Calculated properties

Crystal & Space group & System & Method & Remark & Result \\
\hline
O6Ti2Zr & C222 & at 1.5 gigapascals & PET-OMat-S+D3(BJ) (machine-learned potential) & - & volume per atom 21 Å3/atom \\
O6Pb2TiZr & P4/mmm & at 9 gigapascals & PBE & doubtful & electron effective mass 0.76 m_0 \\
Co2IrPtSi4 & Pm & - & r²SCAN & - & D(E) averaged from about 0.2 eV below to about 0.2 eV above E_F 0.249 states/eV per atom \\
NiAs-type CuSn & - & - & revPBE & doubtful: it includes the strain energy of another functional's geometry & formation energy 0.0 eV atom⁻¹ \\
AsIn3PSb & Cm & uniaxial [100] strain of +3%, laterally clamped & r²SCAN & - & calculated bandgap 0.0 eV \\
GeMgN2 & P2_1/c & -2% equibiaxial strain in (010) & PBEsol & - & maximum distance from N to its first-shell neighbors 2.116 Å; perpendicular strain ε_⊥ along the (010) normal 2.192 % \\
AsBrNb & P3m1 & - & PBE+D3(BJ) & - & ρ_calc 6.497 g cm⁻³; mean distance to the closest neighbouring atom 2.616 Å; lattice parameter a 3.430 Å; c-axis length 6.216 Å; ⟨d⟩ from the As site to its 3 NNs 2.577 Å \\
MoS2Se2W & P3m1 & -3% equibiaxial strain in (0001) & r2SCAN+D3(BJ) & - & strain energy per atom 30.42 meV per atom; ⟨σ_∥⟩ (tension positive) -8.919 GPa \\
Bi2O2Te & I4/mmm & - & PBE & - & D(E) averaged from about 0.2 eV below to about 0.2 eV above E_F 0.037 states/eV per atom; Voigt–Reuss–Hill shear modulus 33.55 GPa; isotropic Young's modulus in the Voigt–Reuss–Hill (VRH) scheme 86.78 GPa; elastic tensor component C11 131.8 GPa; elastic tensor component C12 63.80 GPa; elastic tensor component C13 40.51 GPa \\
AgCl4Cu3 & P-43m & - & r²SCAN & - & reciprocal of the direction-averaged inverse hole effective mass 1.040 m_0 \\
GeHf2O8Si & Pm & - & PBEsol & - & shortest Ge–neighbor distance in the first coordination shell 1.885 Å; maximum distance from Ge to its first-shell neighbors 1.965 Å \\
Li7Au2N3 & R-3m & - & PBE & - & ρ_calc 5.684 g cm⁻³; mean distance to the closest neighbouring atom 2.048 Å; lattice parameter a 6.377 Å; c-axis length 12.06 Å; ⟨d⟩ from the Au site to its 2 NNs 2.068 Å \\